{"compound": "Li2Ca2Br3Cl3", "space_group": "P1", "method": "SevenNet-0 (machine-learned potential)", "mixing enthalpy with respect to R3c LiCaCl3 and R3c LiCaBr3 [meV/atom]": 1.917}